Computed values

* ordered KCl₀.₆Br₀.₄ in Immm, orthorhombic: PBEsol formation energy from the elements -1.93 eV/atom
* PdNi₃Ge₄ in Pm, monoclinic: MACE-MPA-0 (machine-learned potential) formation energy from the elements -0.33 eV/atom
* Hf₂ZrSiO₈ in Pmm2, orthorhombic: PBE formation energy from the elements -2.98 eV/atom
* Cr₄Ir₂O₉F₂ in C2/m, monoclinic: PBE+U formation energy from the elements -1.39 eV/atom
* CdZnAsCl in P3m1, trigonal: PET-MAD-S 1.6 (machine-learned potential) (remark: doubtful: it includes the strain energy of another functional's geometry) formation energy from the elements -0.59 eV/atom
* WReSe₃Te in P3m1, trigonal: rev-vdW-DF2 formation energy from the elements -0.17 eV/atom
* Mg₂ZrGeO₆ in R3, rhombohedral: SevenNet-0 (machine-learned potential) formation energy from the elements -2.59 eV/atom
* HfNiGeSi in Pm: PBEsol formation energy from the elements -0.42 eV/atom